compound; space group; case; functional; remark; result; expt.
Bi2SeSCl2; Pmc21; -; LDA; -; mean electron mass 0.39 m_e; -
scandium aluminate; R3c, No. 161; point defect V_Sc⁰, 40-atom cell; PBEsol; -; "net spin moment of the cell 3 μB; largest spin moment on one atom 0.381 μB"; -
Zn2SSe; P-4m2; neutral Se-on-S antisite, under -0.8% of biaxial strain in the (001) plane, 32-atom cell; PBEsol; -; "mean outward shift of the defect site's first shell of neighbours 0.091 Å; largest shift of a host atom 0.091 Å"; -
AuPdNi₂; Pmm2, No. 25; -; revPBE; -; largest spin moment on one atom 0.739 μB; -
cobalt ditelluride; P3̄m1, No. 164; -; LDA; -; "density of states within about 0.2 eV of the Fermi level 0.524 states/eV per atom; mean Fermi velocity 5.483 10⁵ m/s"; -
AlScN₂; R3̄m, No. 166; (112̄0) surface plane, 9.2 Å film; WC; doubtful: it includes the strain energy of another functional's geometry; surface energy 2.76 J/m2; -
Al₃CuNiPt; P4mm, No. 99; point defect Ni_Cu⁰, 24-atom cell; r2SCAN; -; density of states within about 0.4 eV of the Fermi level 0.287 states/eV per atom; -
Zr₃HfN₄; Pm3̄m, No. 221; -; revTPSS; -; "density of states within about 0.4 eV of the Fermi level 0.326 states/eV per atom; energy of mixing from ZrN and HfN in the Fm-3m structure 2.935 meV/atom"; -
MgSiN2; R-3m; (11-20) surface, 5.7 Å film; PBEsol; -; electron affinity 2.49 eV; -
zinc metagermanate; C2/c, No. 15; -; PBE+D3; -; calculated band gap 2.17 eV; -
K; Im-3m; -; r2SCAN; -; "density of states within about 0.2 eV of the Fermi level 0.674 states/eV per atom; mean Fermi velocity 9.057 10⁵ m/s"; -
AlGa₂ScN₄; P4̄2m, No. 111; point defect Cd_Al, 1 in 4; PBEsol; -; substitution energy 5.19 eV; -
aluminum monoxycarbide; P6̄m2, No. 187; point defect V_O⁰, 32-atom cell; r2SCAN; -; "mean outward shift of the defect site's first shell of neighbours -0.032 Å; largest shift of a host atom 0.060 Å"; -
Ge₂NI; Pmn2₁, No. 31; 2D sheet, 1 layer; HSE06@PBE; -; ionization energy 5.44 eV; -
NiCoTe₄; P3̄m1, No. 164; (101̄0) surface plane, 13.3 Å film; PBE; -; work function 4.85 eV; -
alpha-cristobalite silicon dioxide; -; -; LDA; doubtful: it includes the strain energy of another functional's geometry; energy of formation -3.13 eV/atom; formation enthalpy -909.5 kJ/mol (α-cristobalite, 298 K)
HfZrS2Se2; Pm; neutral H interstitial, 24-atom cell, from the pure elements; PBE; doubtful: it includes the strain energy of another functional's geometry; defect formation energy 0.84 eV; -
orthorhombic SnAg₃; -; (100) surface plane, 9.6 Å film; PBE; -; work function 4.32 eV; -
BiSbTe₃; Cm, No. 8; -; PET-MAD-S 1.6+D3(BJ) (machine-learned potential); -; volume 34.0 Å³/atom; -
Ga₄AsPSb₂; Pm, No. 6; -; MACE-MPA-0+D3(BJ) (machine-learned potential); -; volume 24.9 Å³/atom; -
zinc germanium nitride; P3m1, No. 156; (112̄0) surface plane, 9.6 Å film; revPBE; -; electron affinity 4.93 eV; -
zirconium molybdate; P3̄m1, No. 164; 2D sheet, 1 layer; vdW-DF-cx; -; ionization energy 8.87 eV; -
GaAlAs2; Cm; (010) surface, 8.0 Å film; MS2; doubtful: it includes the strain energy of another functional's geometry; surface energy 0.79 J/m2; -
TiHfSi₂; P2₁/m, No. 11; (010) surface plane, 5.6 Å film; optB88-vdW; -; work function 4.14 eV; -